bixbyite Y2O3, Co_Y, -2 charge state, total spin 1, Y site with 6 bonds to O averaging 2.28 Å, approximate point group C1
functional: DD-PBE0 on HSE06 geometries
total spin population on the Co atoms: 2.14 electrons
total spin population on the O atoms: -0.03 electrons
total spin population on the Y atoms: -0.11 electrons

zinc-blende Si0.5Ge0.5, Co_i, ordered alloy, +1 charge state, spin 1, nearly tetrahedral (Td) symmetry
functional: DD-PBE0 on HSE06 geometries
total spin population on the Co atoms: 1.65 electrons
total spin population on the Ge atoms: 0.05 electrons
total spin population on the Si atoms: 0.30 electrons